First-principles data

Y6MoO12 in R-3 was studied in DFT-r2SCAN, where its heat of formation equals -3.56 eV/atom.
LuRe2C2 in Cmcm was studied in DFT-r2SCAN, where its mass density equals 14.85 g/cm3, its cohesive energy equals 6.98 eV/atom and its electronic DOS g(EF) equals 0.402 per eV per atom.
Nb3Rh2Bi2 in P4/mmm was studied in r²SCAN+rVV10, where its mass density equals 10.09 g/cm3, its cohesive energy equals 5.40 eV/atom and its electronic DOS g(EF) equals 0.632 per eV per atom.
Within PBEsol, Si: the Si(001) surface with 2 P, 1 Si and 1 H added, structure c38a3d is found to have an energy change from the start of 0.78 eV.
Within r²SCAN+rVV10, LiAlSnSe4(110) in I-4 is found to have a surface formation energy of 0.60 J/m2.
CeNi2Ge2 in I4/mmm was studied in DFT-r2SCAN, where its volume equals 16.7 Å3/atom.
Ni3Sb3Te in P3m1 was studied in DFT-r2SCAN, where its heat of formation equals -0.22 eV/atom.
La3Mg3Ni2Zn(10-11) in P-62m (no spin) was studied in DFT-r2SCAN, where its surface formation energy equals 0.99 J/m2.